Calculated properties

compound	system	theory	remark	result
Ge(100)-(2×1), with one OH and one H on each dimer, and every OH on the same side of the row	reaction O-H* + Si2Cl6 → O-Si(SiCl3)Cl2* + HCl (first ligand exchange; SiCl3 = trichlorosilyl), 1.28 nm² cell	transition-state theory on HSE06-D3(BJ)//r²SCAN+rVV10	r2SCAN+rVV10 missed its lab check on barriers; a barrierless path may exist; a lower path may exist	log10 of the rate of crossing the barrier in s⁻¹ (from the gas at 1 Torr, per free site, 200 °C) 4.4; log10 of the rate of crossing the barrier in s⁻¹ (from the gas at 1 Torr, per free site, 300 °C) 3.5; log10 of the rate of crossing the barrier in s⁻¹ (from the gas at 1 Torr, per free site, 400 °C) 3.0; log10 of the rate constant of crossing the barrier in s⁻¹ (from the adsorbed state, 100 °C) 7.7; log10 of the rate constant of crossing the barrier in s⁻¹ (from the adsorbed state, 200 °C) 8.7; log10 of the rate constant of crossing the barrier in s⁻¹ (from the adsorbed state, 300 °C) 9.3
α-cristobalite SiO2(101) with 4.9 F per nm²	ligand transfer F* + AlH(CH3)2 → H* + AlF(CH3)2, which hands H to a top Si atom (originally bonded to 3 O and 1 F), 1.63 nm² cell	transition-state theory on rev-vdW-DF2//r²SCAN+rVV10	r2SCAN+rVV10 missed its lab check on barriers; a higher saddle may lie on the way	log10 of the rate of crossing the barrier in s⁻¹ (from the gas at 1 Torr, per free site, 150 °C) 2.9; log10 of the rate of crossing the barrier in s⁻¹ (from the gas at 1 Torr, per free site, 250 °C) 2.5; log10 of the rate of crossing the barrier in s⁻¹ (from the gas at 1 Torr, per free site, 350 °C) 2.3; log10 of the rate constant of crossing the barrier in s⁻¹ (from the adsorbed state, 150 °C) 10.1; log10 of the rate constant of crossing the barrier in s⁻¹ (from the adsorbed state, 250 °C) 10.5; log10 of the rate constant of crossing the barrier in s⁻¹ (from the adsorbed state, 350 °C) 10.8
H/Si(111) at a coverage of one H on every top-layer Si atom	etch step (*Si)3Si(CH3) + HCl(g) → (*Si)2SiCl(CH3) + *SiH (HCl breaking the Si-Si back bond), 1.15 nm² cell	transition-state theory on HSE06-D3(BJ)//r²SCAN+rVV10 with a CCSD(T) cluster correction	r2SCAN+rVV10 missed its lab check on barriers; a lower path may exist	log10 of the rate of crossing the barrier in s⁻¹ (from the gas at 1 Torr, per free site, 25 °C) -30.0; log10 of the rate of crossing the barrier in s⁻¹ (from the gas at 1 Torr, per free site, 250 °C) -15.8; log10 of the rate of crossing the barrier in s⁻¹ (from the gas at 1 Torr, per free site, 600 °C) -8.2; log10 of the rate constant of crossing the barrier in s⁻¹ (from the adsorbed state, 25 °C) -23.3
amorphous Si₃N₄ functionalized with NH₂ (4.3/nm²) and NH (4.3/nm²)	etch step (*N)2Si(OH)2 + H2O(g) → (*N)Si(OH)3 + *NH (H2O breaking the Si-N back bond, with a neighbouring group of the surface as the proton's relay; once the site has reacted with 1 H2O), at the Si that starts bonded to O at 1.65, O at 1.66, N at 1.74 and N at 1.74 Å, whose 1.74 Å bond breaks, 1.16 nm² cell	transition-state theory on rev-vdW-DF2//r²SCAN+rVV10	r2SCAN+rVV10 missed its lab check on barriers; its edge-sharing tetrahedra may be unusually reactive; one patch of a glass that a learned potential made; one site of one small amorphous model; the surface is metastable, as it has a lower form	log10 of the rate of crossing the barrier in s⁻¹ (from the gas at 1 Torr, per free site, 25 °C) -9.0; log10 of the rate of crossing the barrier in s⁻¹ (from the gas at 1 Torr, per free site, 250 °C) -3.9; log10 of the rate of crossing the barrier in s⁻¹ (from the gas at 1 Torr, per free site, 600 °C) -1.1; log10 of the rate constant of crossing the barrier in s⁻¹ (from the adsorbed state, 25 °C) -8.9; log10 of the rate constant of crossing the barrier in s⁻¹ (from the adsorbed state, 250 °C) 0.8; log10 of the rate constant of crossing the barrier in s⁻¹ (from the adsorbed state, 600 °C) 6.1